DFT results

silicon carbide in F-43m, cubic, in shear on (001) along [100], other stresses relaxed
functional: r²SCAN
d(Si–C) of the most stretched bond at shear strain γ = 17.5%: 1.978 Å
d(Si–C) of the most stretched bond at shear strain γ = 21%: 1.999 Å
d(Si–C) of the most stretched bond at shear strain γ = 24.5%: 2.019 Å
d(Si–C) of the most stretched bond at shear strain γ = 28%: 2.039 Å
d(Si–C) of the most stretched bond at shear strain γ = 31.5%: 2.061 Å
d(Si–C) of the most stretched bond at shear strain γ = 35%: 2.082 Å